Calculated properties

We ran LC-ωPBE-D3(BJ)/SMD//B3LYP-D4 on the aqueous cleavage of the Al-O bond of Al(OH)2(H2O)-OAl(OH)2(H2O) (a cluster model of Al2O3) by H3PO4 (3 further explicit waters, etchant at 1 mol/L, a path on which the metal first binds the new group) (remark: this method missed its lab check; the change with temperature is unreliable; the metal has fewer neighbors than in many solids, so may react far more easily than its film; the metal may hold too few waters; ωB97M-V's barriers on metals are below measured ones; forms with a further bridge, which can be much lower, were left out) and found that its log10 of the Eyring rate per bond in s⁻¹ (80 °C, 1 mol/L of etchant) is 5.3 and its log10 of the Eyring rate per bond in s⁻¹ (160 °C, 1 mol/L of etchant) is 6.7. We ran ωB97M-V/C-PCM//B3LYP-D4 on the aqueous cleavage of the Si-O bond of Si(OH)-O at a corner of the cage Si4O6, whose other corners bear H (a cluster model of SiO2) by HF2⁻ (1 M etchant, 3 more waters treated explicitly, associative channel) (remark: this method missed its lab check; the change with temperature is unreliable) and found that its log10 of the Eyring rate per bond in s⁻¹ (80 °C, 1 mol/L of etchant) is 6.3. When the reaction of HF₂⁻ with GeH(GeH₃)₂-H (a germanium cluster model) in water that breaks the Ge–H bond (1 further explicit water, etchant at 1 mol/L, direct path with no adduct) is calculated with LC-ωPBE-D3(BJ)/SMD//B3LYP-D4 (remark: this method missed its lab check; the change with temperature is unreliable; with so few waters the separated reactants lie too high, so the etchant seems too reactive; ωB97M-V's barriers for Ge and SiGe are far above those from measured etch rates), the log10 of the Eyring rate per bond in s⁻¹ (80 °C, 1 mol/L of etchant) is -9.6. We ran ωB97M-V/C-PCM//B3LYP-D4 on the Si–N scission of a water-solvated silicon nitride cluster (Si(NHSiH₃)₂(NH₂)-NH₂) by HF in combination with the H₃O⁺ cation (3 more waters included explicitly, 1 mol dm⁻³ etchant with its components already associated, proceeds associatively) (remark: this method missed its lab check; the change with temperature is unreliable; rough, as its top isn't a saddle; ωB97M-V's Si-N barriers are far below those from measured etch rates) and found that its log10 of the Eyring rate per bond in s⁻¹ (80 °C, 1 mol/L of preassociated etchant) is 8.3. When F⁻ attack on Si(OH)₃-CH₂SiH₃ (a cluster representing SiC or SiCO) with Si–C cleavage in water (1 M etchant, 3 more waters treated explicitly, associative channel) is calculated with PBE0-D3(BJ)/SMD//B3LYP-D4 (remark: this method missed its lab check; the change with temperature is unreliable), the log10 of the Eyring rate per bond in s⁻¹ (80 °C, 1 mol/L of etchant) is -8.8. When the aqueous etch step in which H2O, aided by the H₂PO₄⁻ ion, breaks the Si-O bond of the SiO₂ model cluster Si(OSiH₃)₂F-OSiH₃ (1 M etchant, 3 more waters treated explicitly, associative channel) is calculated with r²SCAN-D4/SMD//B3LYP-D4 (remark: this method missed its lab check; the change with temperature is unreliable), the log10 of the Eyring rate per bond in s⁻¹ (80 °C, 1 mol/L of etchant) is 3.6 and the log10 of the Eyring rate per bond in s⁻¹ (160 °C, 1 mol/L of etchant) is 3.4.